Simulation summary

MACE-MPA-0+D3(BJ) (machine-learned potential) run on Hf3ZrSe8 (P-3m1) finished: ΔH_f = -1.37 eV/atom
DFT (PBEsol) run on Al6As3SbP2 (Cm) finished: ΔH_f = -0.41 eV/atom
WC run on tetragonal BaSrZrSnO6 (I4/mmm) (remark: doubtful: it includes the strain energy of another functional's geometry) finished: ΔH_f = -2.99 eV/atom
DFT (PBE) run on HfSnSe2S2 (P1) finished: ΔH_f = -0.75 eV/atom
DFT (PBEsol) run on monoclinic SnGeSi4 (Cm) finished: ΔH_f = 0.16 eV/atom
r2SCAN meta-GGA run on orthorhombic MoSeTe (Pmn21) (remark: doubtful: it includes the strain energy of another functional's geometry) finished: ΔH_f = -0.41 eV/atom
DFT-LDA run on cotunnite (lead(II) chloride) (Pnma) (remark: doubtful: it includes the strain energy of another functional's geometry) finished: ΔH_f = -1.32 eV/atom; vs observed: formation enthalpy = -359.4 kJ/mol (298 K)
MACE-MPA-0 (machine-learned potential) run on hexagonal InGa2N3 (P63/mcm) (remark: doubtful: it includes the strain energy of another functional's geometry) finished: ΔH_f = 0.05 eV/atom
PET-OMat-S (machine-learned potential) run on rhombohedral In2Al3Sb5 (R3m) finished: ΔH_f = -0.12 eV/atom
PET-MAD-S 1.6 (machine-learned potential) run on rhombohedral InGaNSb (R3m) finished: ΔH_f = 0.02 eV/atom
r2SCAN meta-GGA run on monoclinic YScNb2O8 (P2) finished: ΔH_f = -3.44 eV/atom
PET-MAD-S 1.6 (machine-learned potential) run on orthorhombic ZrP2 (zirconium diphosphide) (Pnma) finished: ΔH_f = -1.09 eV/atom
DFT (PBE) run on VAuZn2 (P4/mmm) (remark: doubtful: it includes the strain energy of another functional's geometry) finished: ΔH_f = -0.04 eV/atom
PBE+D3(BJ) run on triclinic CdSnSiGeO7 (P1) (remark: doubtful: it includes the strain energy of another functional's geometry) finished: ΔH_f = -1.87 eV/atom
SevenNet-l3i5 (machine-learned potential) run on rhombohedral ZnSiO3 (zinc metasilicate) (R3c) finished: ΔH_f = -1.99 eV/atom; vs observed: ZnSiO3 (phase not stated): formation enthalpy = -1263 kJ/mol (298 K)
DFT (PBE) run on Cd3WN4 (Pmn21) (remark: doubtful: it includes the strain energy of another functional's geometry) finished: ΔH_f = 0.04 eV/atom
PET-OMat-S (machine-learned potential) run on rhombohedral Pb4CdSTe4 (R3m) finished: ΔH_f = -0.40 eV/atom
DFT-LDA run on tetragonal TiTaRu2 (P4/mmm) (remark: doubtful: it includes the strain energy of another functional's geometry) finished: ΔH_f = -0.52 eV/atom
LAK run on orthorhombic Fe3Ni5 (Amm2) (remark: doubtful: it includes the strain energy of another functional's geometry) finished: ΔH_f = 0.04 eV/atom
SevenNet-0 (machine-learned potential) run on Sn3Si2GeO12 (P2) finished: ΔH_f = -1.88 eV/atom
r2SCAN+D3(BJ) run on Sc2InAl2N5 (Cm) (remark: doubtful: it includes the strain energy of another functional's geometry) finished: ΔH_f = -1.38 eV/atom
PBE+D3(BJ) run on rhombohedral CdSnS3 (R3m) finished: ΔH_f = -0.43 eV/atom
SevenNet-0 (machine-learned potential) run on MgSnGeSiN4 (P1) finished: ΔH_f = -0.45 eV/atom
MACE-MPA-0 (machine-learned potential) run on monoclinic NbWMoS6 (Cm), two-dimensional (2D) nanosheet, 1 ML (remark: doubtful: it includes the strain energy of another functional's geometry) finished: ΔH_f = -0.90 eV/atom
rVV10 run on rhombohedral WSSe (R3m), two-dimensional (2D) nanosheet, 1 ML (remark: doubtful: it includes the strain energy of another functional's geometry) finished: ΔH_f = -0.56 eV/atom
rSCAN run on Cu2WS2Se2 (Fmm2) (remark: doubtful: it includes the strain energy of another functional's geometry) finished: ΔH_f = -0.47 eV/atom
DFT-LDA run on Sn7ZnO8 (Pmm2) (remark: doubtful: it includes the strain energy of another functional's geometry) finished: ΔH_f = -1.49 eV/atom
revPBE run on monoclinic Mg4Zn3O7 (C2/m) (remark: doubtful: it includes the strain energy of another functional's geometry) finished: ΔH_f = -1.95 eV/atom
r2SCAN meta-GGA run on spinel MgRh2O4 (Fd-3m) (remark: doubtful: it includes the strain energy of another functional's geometry) finished: ΔH_f = -1.53 eV/atom
PBE+D3(BJ) run on LuAlO3 (R3c) (remark: doubtful: it includes the strain energy of another functional's geometry) finished: ΔH_f = -3.28 eV/atom
DFT-LDA run on monoclinic Rb2N2O3Se2S (Pm) (remark: doubtful: it includes the strain energy of another functional's geometry) finished: ΔH_f = -0.61 eV/atom
DFT (PBE) run on δ-WN (P-6m2) (remark: doubtful: it includes the strain energy of another functional's geometry) finished: ΔH_f = -0.08 eV/atom; vs observed: formation enthalpy = -24.5 kJ/mol (δ, WC-type, 298 K)